[r2SCAN+rVV10] MgCl2(10-14) slab, ligand transfer Cl* + Sn(acac)2 → acac* + SnCl(acac), which hands acac to a top Mg atom (originally bonded to 5 Cl), 1.56 nm² cell: ZPE correction to the activation energy from the adsorbed state = 0.00 eV, ZPE correction to the transition-state energy (vs. separated reactants) = 0.00 eV, zero-point energy correction to the pre-reaction adsorption energy = 0 eV, ΔE_ZPE for the reaction, from isolated reactants to isolated products = 0.00 eV